DFT results

According to r2SCAN+rVV10, U₂AgNa₃Se₆ [C2/m, no. 12] has a plasma frequency of 0.38 eV, a rms Fermi velocity of 1.09 ×10⁵ m/s, a resistivity times mean free path of 390 ×10⁻¹⁶ Ω m², a lowest plasma frequency of 0.12 eV, a highest plasma frequency of 0.47 eV and a resistivity times mean free path along best axis of 261 ×10⁻¹⁶ Ω m².
At the DFT-r2SCAN level, Ga₄Ni₂CoSc [R-3m, no. 166] shows a plasma frequency of 4.45 eV, a rms Fermi velocity of 5.36 ×10⁵ m/s, a resistivity times mean free path of 14.1 ×10⁻¹⁶ Ω m², a lowest plasma frequency of 2.66 eV, a highest plasma frequency of 5.12 eV and a resistivity times mean free path along best axis of 10.8 ×10⁻¹⁶ Ω m².
At the DFT-r2SCAN level, Au₄Sr₂Ba₅ [C2/m, no. 12] shows a plasma frequency of 1.99 eV, a rms Fermi velocity of 2.91 ×10⁵ m/s, a resistivity times mean free path of 39.4 ×10⁻¹⁶ Ω m², a lowest plasma frequency of 1.84 eV, a highest plasma frequency of 2.07 eV and a resistivity times mean free path along best axis of 35.7 ×10⁻¹⁶ Ω m².
According to r2SCAN+rVV10, rock-salt PuSb has a plasma frequency of 1.59 eV, a rms Fermi velocity of 3.48 ×10⁵ m/s and a resistivity times mean free path of 83.4 ×10⁻¹⁶ Ω m².
At the DFT-r2SCAN level, Ba3Ag2Sn2 [C2/m] shows a plasma frequency of 2.33 eV, a rms Fermi velocity of 3.54 ×10⁵ m/s, a resistivity times mean free path of 35.4 ×10⁻¹⁶ Ω m², a lowest plasma frequency of 1.20 eV, a highest plasma frequency of 3.17 eV and a resistivity times mean free path along best axis of 20.9 ×10⁻¹⁶ Ω m².
According to DFT-r2SCAN, Ni₁₁Hf₉ [I4/m, no. 87] has a plasma frequency of 2.47 eV, a rms Fermi velocity of 2.69 ×10⁵ m/s, a resistivity times mean free path of 22.9 ×10⁻¹⁶ Ω m², a lowest plasma frequency of 2.45 eV, a highest plasma frequency of 2.51 eV and a resistivity times mean free path along best axis of 22.6 ×10⁻¹⁶ Ω m².
According to DFT-r2SCAN, Rh₂Zr₃Mg [P4mm, no. 99] has a plasma frequency of 2.77 eV, a rms Fermi velocity of 3.25 ×10⁵ m/s, a resistivity times mean free path of 22.1 ×10⁻¹⁶ Ω m², a lowest plasma frequency of 2.06 eV, a highest plasma frequency of 3.06 eV and a resistivity times mean free path along best axis of 18.5 ×10⁻¹⁶ Ω m².
At the DFT-r2SCAN level, ZrPuLiS₄ [Imma, no. 74] shows a plasma frequency of 0.25 eV, a rms Fermi velocity of 1.47 ×10⁵ m/s, a lowest plasma frequency of 0.19 eV, a highest plasma frequency of 0.29 eV and a spin polarisation of current of 98 %.
According to DFT-r2SCAN, Ba6PdPtAu2 [R3] has a plasma frequency of 1.63 eV, a rms Fermi velocity of 3.07 ×10⁵ m/s, a resistivity times mean free path of 60.9 ×10⁻¹⁶ Ω m², a lowest plasma frequency of 1.54 eV, a highest plasma frequency of 1.80 eV and a resistivity times mean free path along best axis of 52.8 ×10⁻¹⁶ Ω m².
According to DFT-r2SCAN, Pd₈Mn₂S [P4/mmm, no. 123] has a plasma frequency of 3.76 eV, a rms Fermi velocity of 4.34 ×10⁵ m/s, a resistivity times mean free path of 17.0 ×10⁻¹⁶ Ω m², a lowest plasma frequency of 3.55 eV, a highest plasma frequency of 4.15 eV and a resistivity times mean free path along best axis of 14.6 ×10⁻¹⁶ Ω m².
In the lab, RuO2 (P42/mnm) shows a plasma energy of 5.22 eV (Drude term of Drude-Lorentz fit, bulk). According to DFT-r2SCAN, rutile-type RuO₂ has a plasma frequency of 2.77 eV, a rms Fermi velocity of 2.85 ×10⁵ m/s, a resistivity times mean free path of 19.3 ×10⁻¹⁶ Ω m², a lowest plasma frequency of 2.71 eV, a highest plasma frequency of 2.91 eV and a resistivity times mean free path along best axis of 17.2 ×10⁻¹⁶ Ω m².
At the DFT-r2SCAN level, Al₂Ni₉Ti [P4/mmm, no. 123] shows a plasma frequency of 2.87 eV, a rms Fermi velocity of 2.32 ×10⁵ m/s, a resistivity times mean free path of 18.0 ×10⁻¹⁶ Ω m², a lowest plasma frequency of 2.55 eV, a highest plasma frequency of 3.01 eV and a resistivity times mean free path along best axis of 16.1 ×10⁻¹⁶ Ω m².
According to DFT-r2SCAN, Fe2Ni2Cu [C2/m] has a plasma frequency of 6.32 eV, a rms Fermi velocity of 5.46 ×10⁵ m/s, a resistivity times mean free path of 9.06 ×10⁻¹⁶ Ω m², a lowest plasma frequency of 6.26 eV, a highest plasma frequency of 6.40 eV and a resistivity times mean free path along best axis of 8.79 ×10⁻¹⁶ Ω m².
According to DFT-r2SCAN, Be₂PtNb₂ [P4/mbm, no. 127] has a plasma frequency of 2.92 eV, a rms Fermi velocity of 3.09 ×10⁵ m/s, a resistivity times mean free path of 21.0 ×10⁻¹⁶ Ω m², a lowest plasma frequency of 2.56 eV, a highest plasma frequency of 3.54 eV and a resistivity times mean free path along best axis of 15.2 ×10⁻¹⁶ Ω m².
According to DFT-r2SCAN, Ga₈Zn₃La₃ [C2/m, no. 12] has a plasma frequency of 4.02 eV, a rms Fermi velocity of 6.21 ×10⁵ m/s, a resistivity times mean free path of 20.1 ×10⁻¹⁶ Ω m², a lowest plasma frequency of 3.19 eV, a highest plasma frequency of 4.57 eV and a resistivity times mean free path along best axis of 16.0 ×10⁻¹⁶ Ω m².
According to r2SCAN+rVV10, Bi₃Zr [Cmcm, no. 63] has a plasma frequency of 3.89 eV, a rms Fermi velocity of 5.96 ×10⁵ m/s, a resistivity times mean free path of 21.5 ×10⁻¹⁶ Ω m², a lowest plasma frequency of 3.14 eV, a highest plasma frequency of 4.82 eV and a resistivity times mean free path along best axis of 15.3 ×10⁻¹⁶ Ω m².